{"formula": "Hf2NbTe6", "sg": "C2/m", "xc": "r2SCAN", "remark": "doubtful: it includes the strain energy of another functional's geometry", "formation enthalpy [eV per atom]": -0.79}
{"formula": "VRuRhZn", "sg": "F-43m", "case": "(110) surface, 4.2 Å film", "xc": "r2SCAN", "electron work function [eV]": 4.85}
{"formula": "Th2Ge(101) surface", "sg": "I4/mcm, #140", "case": "9.3 Å film", "xc": "HSE06", "electron work function [eV]": 3.03}
{"formula": "CaY2O2(100) surface", "sg": "I4/mmm, #139", "case": "3.9 Å film", "xc": "r2SCAN", "specific surface energy [J m-2]": 0.79}
{"formula": "Ga2GeBi", "sg": "I-42d, #122", "xc": "SevenNet-l3i5 (machine-learned potential)", "atomic volume [A^3/atom]": 27.0}
{"formula": "Ga4VO8", "sg": "C2/m, #12", "case": "Si dopant on a Ga site (4-fold site), 1 in 8", "xc": "r²SCAN+rVV10", "substitutional energy [eV]": -2.12}
{"formula": "LiYI4", "sg": "P2/m, #10", "case": "2D slab, 2 layers", "xc": "rev-vdW-DF2", "cleavage energy [J m-2]": 0.19}
{"formula": "Sc2ZrN3", "sg": "P-3m1, #164", "xc": "MS1", "density of electronic states g(E) within roughly 0.2 eV on either side of the Fermi level [states/eV per atom]": 0.161}
{"formula": "BaScCuSe3(010) surface", "sg": "P2_1/m, #11", "case": "8.0 Å film", "xc": "PBEsol", "CBM depth below vacuum [eV]": 3.23}
{"formula": "Zn5SSe2Te2", "sg": "Cm, #8", "case": "neutral Zn vacancy (next to 1 S and 3 Se), 30-atom cell", "xc": "r2SCAN", "mean outward NN displacement Δr around the defect [angstrom]": -0.042, "largest displacement magnitude among host-lattice atoms [angstrom]": 0.105}
{"formula": "In4GaAlN6", "sg": "R3, #146", "case": "O dopant on a N site (next to 4 In), 1 in 12", "xc": "SOGGA", "calculated ε(lowest unoccupied) − ε(highest occupied) [eV]": 0.000}
{"formula": "GaAl3BAs5", "sg": "Imm2", "xc": "r2SCAN", "calculated E_gap [eV]": 1.01}
{"formula": "zinc-blende SiGe", "sg": "F-43m, #216", "case": "vanadium dopant on a Si site, 1 in 27", "xc": "r²SCAN+rVV10", "remark": "doubtful: the moment doesn't fit the electron count, so bands are partly filled on this k-mesh", "total spin moment per cell [μ_B]": 1.75, "maximum atom-resolved spin moment [μ_B]": 1.792}
{"formula": "Pb3SnSe4", "sg": "C2/m", "case": "(010) surface, 8.6 Å film", "xc": "LDA", "remark": "doubtful: it includes the strain energy of another functional's geometry", "specific surface energy [J m-2]": 0.44}
{"formula": "Ag2AuIn(11-20) surface", "sg": "P3m1, #156", "case": "9.0 Å film", "xc": "WC", "remark": "doubtful", "density of electronic states g(E) within roughly 0.2 eV on either side of the Fermi level [states/eV per atom]": 0.321}
{"formula": "NbTi5C6", "sg": "C2/m, #12", "xc": "PET-OMat-S (machine-learned potential)", "remark": "without LO-TO splitting", "highest phonon wavenumber at q = 0 (without LO–TO splitting) [cm^-1]": 721}
{"formula": "ZnSe", "sg": "C222, #21", "xc": "r2SCAN", "threshold energy for strong absorption (10 per micrometer) [eV]": 3.208, "power reflection coefficient at 589 nm [%]": 27.18, "n(589 nm)": 3.173, "extinction coefficient at 589 nm": 0.122, "n(193 nm)": 1.912, "extinction coefficient at 193 nm": 2.322, "experimental value": "ZnSe (F-43m): refractive index 2.43 (below the gap)"}
{"formula": "Hf2TiPt2NiAl3", "sg": "Amm2, #38", "xc": "OFR2", "calculated E_gap [eV]": 0.00}
{"formula": "Al2InSi3C3N3", "sg": "P31m, #157", "xc": "SCAN+rVV10", "hole eff. mass (directional harmonic avg.) [m₀]": 0.747, "formation energy referenced to the P3m1 phases of AlSiCN and InSiCN [meV per atom]": -14.72}
{"formula": "Ga8Te5S3", "sg": "Pm", "xc": "PET-OMAD-S+D3(BJ) (machine-learned potential)", "formation enthalpy [eV per atom]": -0.40}
{"formula": "Hf2IrAl3", "sg": "R-3m, #166", "xc": "SCAN", "density of electronic states g(E) within roughly 0.4 eV on either side of the Fermi level [states/eV per atom]": 0.609}
{"formula": "In2GaAs3(110) surface", "sg": "C222_1, #20", "case": "5.7 Å film", "xc": "HSEsol", "CBM depth below vacuum [eV]": 3.93}
{"formula": "BiSb5Se3Te6", "sg": "P3m1", "case": "neutral Bi-on-Se antisite (next to 6 Sb), 45-atom cell", "xc": "rev-vdW-DF2", "calculated ε(lowest unoccupied) − ε(highest occupied) [eV]": 0.000}
{"formula": "MgSnP", "case": "(10-11)-oriented film, about 8 Å thick (on the ordered crystal's own axes)", "xc": "LDA", "electron work function [eV]": 4.37}
{"formula": "luzonite (Cu3AsS4)", "case": "Zn dopant on an As site, 1 in 5", "xc": "r2SCAN", "density of electronic states g(E) within roughly 0.4 eV on either side of the Fermi level [states/eV per atom]": 0.389}
{"formula": "PdAu7", "sg": "Fm-3m", "case": "neutral Pd interstitial, 32-atom cell", "xc": "TM", "density of electronic states g(E) within roughly 0.4 eV on either side of the Fermi level [states/eV per atom]": 0.317}
{"formula": "NaScS2(11-20) surface", "sg": "R-3m, #166", "case": "5.6 Å film", "xc": "HISS", "CBM depth below vacuum [eV]": 2.70}
{"formula": "ZrAuIn(110) surface", "sg": "F-43m, #216", "case": "6.8 Å film", "xc": "PBEsol", "electron work function [eV]": 4.18}
{"formula": "Y8PtSe3S4", "sg": "R-3m, #166", "xc": "r²SCAN+SOC", "density of electronic states g(E) within roughly 0.4 eV on either side of the Fermi level [states/eV per atom]": 0.441}
{"formula": "CsSnFBr2(010) surface", "sg": "P2_1/m, #11", "case": "6.6 Å film", "xc": "r2SCAN", "specific surface energy [J m-2]": 0.20}
{"formula": "VPt8", "sg": "I4/mmm, #139", "xc": "MEAM (force field)", "elastic constant C44 [GPa]": 90.93, "Poisson's ratio from the Hill-averaged bulk and shear moduli": 0.368, "longitudinal acoustic velocity (polycrystalline average) [km/s]": 4.434, "polycrystalline transverse sound velocity [km/s]": 2.026, "Debye characteristic temperature from elastic data [K]": 276.6}
{"formula": "GaAlPAs", "sg": "P3m1, #156", "case": "Ge dopant on a P site, 1 in 9", "xc": "HSE06", "calculated maximum gap around the Fermi energy [eV]": 1.694, "calculated ε(lowest unoccupied) − ε(highest occupied) [eV]": 0.000}